DFT results

polar orthorhombic (Pca21) Hf0.5Zr0.5O2 with Ti on 3.12% of the cation sites, stress-free, one quasi-random Zr16Hf15TiO64 cell, single domain, axis 1 the long one and 3 along the polarization as counted from fluorite | r2SCAN+rVV10 (remark: not checked against measurements) | stiffness matrix element C44: 92 GPa | stiffness matrix element C55: 90 GPa | stiffness matrix element C66: 132 GPa